{"compound": "rhombohedral HfPt2Te6", "space_group": "R-3", "method": "r²SCAN+D3(BJ)", "energy of formation [eV/atom]": -0.50}
{"compound": "orthorhombic Ta5Nb", "space_group": "Cmmm", "method": "HSE06 hybrid DFT", "energy of formation [eV/atom]": -0.01}
{"compound": "tetragonal BaCu2P2", "space_group": "I4/mmm", "method": "DFT (PBEsol)", "energy of formation [eV/atom]": -0.59}
{"compound": "tetragonal sodium hydrogen selenide", "space_group": "I4mm", "method": "RPA@r²SCAN", "energy of formation [eV/atom]": -0.66, "experiment": "NaHSe (phase not stated): formation enthalpy -27.8 kcal/mol (298 K)"}
{"compound": "tetragonal Mn3Co4Si", "space_group": "I4/mmm", "method": "HSE06 hybrid DFT", "remark": "doubtful", "energy of formation [eV/atom]": -0.19}
{"compound": "hexagonal V3AlC2", "space_group": "P63/mmc", "method": "r²SCAN+rVV10", "energy of formation [eV/atom]": -0.65}
{"compound": "rhombohedral TaIrCoAl", "space_group": "R3m", "method": "r2SCAN meta-GGA", "energy of formation [eV/atom]": -0.72}
{"compound": "AgMgVSO3", "space_group": "P1", "method": "DFT (PBEsol)", "energy of formation [eV/atom]": -1.70}
{"compound": "tetragonal Ti2Pt3Ga", "space_group": "P4/mmm", "method": "revTPSS", "energy of formation [eV/atom]": -0.78}
{"compound": "rhombohedral ordered MgAl1.5In0.5Se4", "space_group": "R-3m", "method": "PET-OMAD-S (machine-learned potential)", "energy of formation [eV/atom]": -0.88}
{"compound": "YTiAl4", "space_group": "F-43m", "method": "WC", "energy of formation [eV/atom]": -0.40}
{"compound": "rhombohedral BaRuF6", "space_group": "R-3m", "method": "revTPSS", "remark": "doubtful: it includes the strain energy of another functional's geometry", "energy of formation [eV/atom]": -2.57}
{"compound": "Co5Al4Pb", "space_group": "P4/mmm", "method": "DFT (PBEsol)", "energy of formation [eV/atom]": -0.31}
{"compound": "hexagonal Mg6InSn", "space_group": "P-6m2", "method": "r2SCAN meta-GGA", "energy of formation [eV/atom]": -0.11}
{"compound": "hexagonal Hf6PtAl2", "space_group": "P-62m", "method": "r2SCAN meta-GGA", "energy of formation [eV/atom]": -0.52}
{"compound": "rhombohedral Ba2OsBiO6", "space_group": "R-3", "method": "mBEEF", "remark": "not the ground state", "energy of formation [eV/atom]": -1.98}